Task: estimate the rev-vdW-DF2 result for solid Hg(C12H28NP2Se2)2 (C12H28NP2Se2 has SMILES CC(C)P(=[Se])(N=P([Se-])(C(C)C)C(C)C)C(C)C) (molecular crystal, space group P-1, 2 formula units per primitive cell).
Answer: average length of the Hg–Se bonds 2.694 angstrom, shortest intermolecular H···H distance 2.14 angstrom, shortest intermolecular C···C distance 3.30 angstrom and shortest intermolecular Se···H distance 2.83 angstrom